Calculated properties

ZnIn4SeS4 (R3m)
functional: r2SCAN+rVV10
magnetic moment: 0.0 μ_B/atom

Sr2C2I (C2/c)
functional: r2SCAN meta-GGA
magnetic moment: 0.0 μ_B/atom

Ge2Sb2Te5 (R-3m)
functional: r2SCAN+rVV10
magnetic moment: 0.0 μ_B/atom

RbHTe (P-3m1)
functional: r2SCAN meta-GGA
magnetic moment: 0.0 μ_B/atom

Y2CS (R-3m)
functional: r2SCAN meta-GGA
magnetic moment: 0.0 μ_B/atom

NiCuAl2Si2 (R3m)
functional: r2SCAN meta-GGA
magnetic moment: 0.0 μ_B/atom

Cs2TiOF4 (Pna2_1)
functional: r2SCAN+rVV10
magnetic moment: 0.0 μ_B/atom

CsGaGe5AsTe (Amm2)
functional: r2SCAN meta-GGA
magnetic moment: 0.0 μ_B/atom

Ni3TlSnSe2 (R-3m)
functional: r2SCAN meta-GGA
remark: the magnetic order is undecided
magnetic moment: 0.1 μ_B/atom

Ti2In5 (P4/mbm)
functional: r2SCAN+rVV10
magnetic moment: 0.0 μ_B/atom

Nb2CSe2 (P-3m1)
functional: vdW-DF3-opt2
magnetic moment: 0.0 μ_B/atom

MgZn2-type ZrRe2
functional: r2SCAN meta-GGA
magnetic moment: 0.0 μ_B/atom